Calculated properties

compound; case; functional; Al 2p3/2 core-level shift with respect to the substrate line [eV]
bare α-Al2O3(1-102); "surface Al atom (bonded to 5 O, and to N of the adsorbate; 0.2 Å below the adsorbate-free surface's top heavy atom) beside intact adsorbed aniline, coverage 0.82 per nm²"; HSE06 ΔSCF on r2SCAN+rVV10 geometries; 0.01